Q: What does rev-vdW-DF2 give for additional H atom adsorbed on the Si-terminated (112) surface of tetragonal WSi2 carrying 9.6 preadsorbed H per nm² (1.24 nm² cell) (remark: the layer rearranges into a higher form than its reference, and a lower one may exist)?
A: The closest H(ads)–W(surf) contact is 1.75 Å.